amorphous SiO2 with 4.1 OH per nm², reaction O-[C3H9Si]* + AlCl3 → O-AlCl2* + [C3H9Si]Cl at a full inhibitor layer of (dimethylamino)trimethylsilane (bound by SiMe3(NMe2) + H* → SiC3H9* + C2H7N; 2.8 per nm²), 1.45 nm² cell by r2SCAN+rVV10 (remark: one patch of a glass that a learned potential made; the slab has a lower form) → reacting Si-Cl distance at the transition state 2.70 Å, reacting Al-O distance at the transition state 1.79 Å, reacting Si-O distance at the transition state 2.44 Å, reacting Al-Cl distance at the transition state 2.16 Å